{"formula": "orthorhombic ZrO2", "sg": "Pca21", "case": "substitutional Au impurity at the Zr site (AuZr)", "xc": "r2SCAN with HSE06 band edges", "remark": "spin-orbit coupling matters here, and is left out; less sure for a partly filled d or f shell; a charge may not be stable; the host's gap may be too narrow", "transition level above valence band (+1/0) [eV]": 1.40, "transition level below conduction band (+1/0) [eV]": 4.09, "transition level above valence band (0/-1) [eV]": 1.58, "transition level below conduction band (0/-1) [eV]": 3.91}